Simulation summary

According to PET-OMat-S (machine-learned potential), Mn$_{3}$FePt$_{4}$Ni$_{5}$ (space group Cm) (remark: not the ground state) has a S-wave velocity of the polycrystalline material of 2.409 km s⁻¹ and a θ$_{D}$ from elastic constants of 340.0 K. At the r²SCAN level, Co$_{3}$Ni$_{4}$Al$_{7}$ (space group Pm) shows a lattice parameter along the a axis of 6.378 Å, a lattice constant b of 2.825 Å and a unit-cell edge length c of 9.063 Å. At the r²SCAN+rVV10 level, neutral interstitial Cu in MnSb$_{4}$Se$_{7}$ (space group C2/m) (36 atoms/cell) (remark: not the ground state; doubtful: the moment doesn't fit the electron count, so bands are partly filled on this k-mesh) shows a total spin moment m$_{s}$ of the cell of 14.25 μB and a highest spin moment of any atom of 4.497 μB. According to HSE, a neutral S monovacancy in Li$_{2}$Cu$_{2}$TiS$_{4}$ (space group I$\bar{4}$2m) (supercell size: 36 atoms, reference: pure elements) (remark: doubtful: it includes the strain energy of another functional's geometry) has a formation energy of 4.0 eV. At the HISS level, a (010) slab of PtCoGe (about 9 Å thick, orientation given in the ordered crystal's axes, with nickel in place of the outermost cobalt) shows a calculated bandgap energy of 0.0 eV. At the r²SCAN+SOC level, Sr$_{3}$AsBi (space group Pmmn) shows an orientationally averaged effective hole mass (harmonic average) of 0.633 m_e. According to r²SCAN+D3(BJ), a (100) slab of SrAgZnSi$_{2}$ (space group I$\bar{4}$m2) (6.4 Å thick film) has a surface energy σ of 1.3 J/m^2. According to r²SCAN, CdPd$_{17}$Te$_{12}$ (space group Amm2) has a near-Fermi-level density of states (DOS, window half-width ≈ 0.4 eV) of 0.496 states/eV per atom. According to DFT-LDA, Si-site As (site 2 of 2) in CaSi$_{3}$ (space group I4/mmm) (on 1 of 48 sublattice sites) (remark: doubtful: it includes the strain energy of another functional's geometry) has a ΔE$_{sub}$ of -0.4 eV. At the DFT-LDA level, a (100) slab of YIrSi$_{3}$ (space group I4mm) (6.2 Å thick film) shows a near-Fermi-level density of states (DOS, window half-width ≈ 0.2 eV) of 0.409 states/eV per atom. At the HSE level, a (110) slab of BaSr$_{2}$Zn (space group P4mm) (8.5 Å thick film) shows a calculated bandgap energy of 0.0 eV. According to BEEF-vdW, Ge-site Si in Zr$_{4}$AuGe (space group P4/mcc) (on 1 of 4 sublattice sites) has a near-Fermi-level density of states (DOS, window half-width ≈ 0.4 eV) of 0.991 states/eV per atom. At the HSE level, Co-site Rh in TaCoCuAl (space group F$\bar{4}$3m) (on 1 of 8 sublattice sites) shows a ΔE$_{sub}$ of -1.7 eV. According to HSE, a (11$\bar{2}$0) slab of BiInO$_{3}$ (space group R3c) (11.7 Å thick film) has an electron affinity of 3.1 eV. At the GGA-PBEsol level, Ni$_{4}$InAuZn$_{2}$ (space group Cmmm) shows a near-Fermi-level density of states (DOS, window half-width ≈ 0.4 eV) of 0.502 states/eV per atom. At the r²SCAN level, N-site B (next to 3 Hf and 3 Zr) in HfZrNbN$_{2}$ (space group R3m) (7.14% B substitution) shows a lattice parameter along the a axis of 3.199 Å, a unit-cell edge length c of 23.10 Å, an average of the 6 shortest interatomic distances from the doping site of 2.297 Å and a change in average atomic volume of 0.985 %. At the vdW-DF-C09 level, Cu-site W in delafossite CuAlO$_{2}$ (space group R$\bar{3}$m) (on 1 of 16 sublattice sites) (remark: doubtful: the moment doesn't fit the electron count, so bands are partly filled on this k-mesh) shows a total spin moment m$_{s}$ of the cell of 3.9 μB and a highest spin moment of any atom of 2.552 μB. At the r²SCAN+D3(BJ) level, Ga-site Hf in spinel ZnGa$_{2}$O$_{4}$ (on 1 of 8 sublattice sites) shows a ΔE$_{sub}$ of -1.7 eV. According to HSE, a (10$\bar{1}$0) slab of CsIBr$_{2}$ (space group R$\bar{3}$m) (3.7 Å thick film) (remark: doubtful: a label or description may not fit the structure that was computed) has a calculated bandgap energy of 3.7 eV. According to HISS, a (001) slab of PaCl$_{4}$ (roughly 8 Å in thickness, outermost Cl sites occupied by I) has an ionization potential (IP) of 6.9 eV. At the HSE level, Cs2KInCl6 (space group Fm-3m) shows a cell volume per atom of 34 A^3/atom. At the GGA-PBEsol level, TaPt$_{2}$ (space group Immm) shows a B$_{0}$ of 284 GPa. According to r²SCAN, Ni4Au3 (space group I4/mmm) has a net magnetic moment μ of 0.4 μ_B/atom. According to r²SCAN, a (110) slab of VRuCoGa (space group F$\bar{4}$3m) (6.2 Å thick film) (remark: doubtful) has a nearest-neighbor distance averaged over all atoms of 2.463 Å, a geometric slab thickness excluding atomic radii of 4.606 Å and a shortest nearest-neighbor distance of 2.420 Å. According to HSE, a (010) slab of K$_{2}$HOBr (space group P2$_{1}$/m) (4.2 Å thick film) has a calculated E$_{g}$^dir of 4.676 eV. At the HSE12s level, the (10-10) surface of BaGdO3 (space group R-3c) (7.1 Å film) shows a net magnetic moment μ of 1.2 μ_B/atom. According to MS1, a neutral Mo monovacancy in WMoGe$_{2}$Si$_{2}$ (space group Amm2) (supercell size: 36 atoms, reference: pure elements) (remark: doubtful: it includes the strain energy of another functional's geometry) has a formation energy of 2.9 eV. At the r²SCAN level, a (110) slab of Ni$_{4}$CuAl$_{5}$ (space group P4/mmm) (8.2 Å thick film) shows a nearest-neighbor distance averaged over all atoms of 2.438 Å, a geometric slab thickness excluding atomic radii of 6.324 Å and a shortest nearest-neighbor distance of 2.375 Å. According to GGA-PBEsol, HfTi$_{7}$N$_{4}$ (space group Imm2) has a lowest ω$_{opt}$(Γ) (< 0 if imaginary) of 65.96 cm⁻¹. According to HSE, a (100) slab of VCu$_{3}$O$_{6}$ (space group Cmc2$_{1}$) (7.9 Å thick film) has a net magnetic moment μ of 0.2 μ_B/atom. According to HSE, MgNd2Ni2 (space group P4/mbm) has a near-Fermi-level density of states (DOS, window half-width ≈ 0.2 eV) of 0.559 states/eV per atom, a spin polarisation in the vicinity of the Fermi level of 2.85 % and a highest spin moment of any atom of 3.058 μB. At the GGA-PBEsol level, Eu substituting for Sr in SrCaAu2Sn2 (space group P-3m1) (1 in 6) shows a lattice parameter along the a axis of 4.774 Å, a unit-cell edge length c of 7.442 Å, an average of the 14 shortest interatomic distances from the doping site of 3.500 Å and a change in average atomic volume of -0.747 %.